At the PBEsol on r2SCAN+rVV10 geometries level, a substrate-free Hf0.5Zr0.5O2 film 6 cation layers thick, cut parallel to the (001) plane of the antipolar Pbca crystal (indexed on a 10.0 × 5.2 × 5.1 Å cell, Hf and Zr in alternate planes, bare, doped with 1 Ti for Hf per 53 Å² cell, dopants in the second cation layer) (remark: the same calculation in r2SCAN+rVV10 missed its lab check; includes a lasting rearrangement of the host) shows an E_seg (vs. middle of the film, negative = favorable) of -0.209 eV per Ti.